DFT results

α-cristobalite SiO2(101) with 4.9 Q3 silanols (single Si-OH) per nm², reaction O-H* + Zr(NEtMe)4 → O-Zr(NEtMe)3* + HNEtMe (first ligand exchange), slab model with a 1.63 nm² lateral cell by HSE06-D3(BJ)//r2SCAN+rVV10 (remark: r2SCAN+rVV10 missed its lab check on barriers; no saddle was found; other bonds change too) => overall energy barrier including desorption (largest rise from any state to a later one) 0.26 eV